## AgRa2ReS2O4 (I4/mmm, tetragonal)
DFT-r2SCAN results
average volume per atom: 20.0 Å³/atom

## IrRh2Co4 (C2/m), (100) surface, 4.2 Å film
MACE-MPA-0 (machine-learned potential) results
surface energy σ: 2.12 J/m²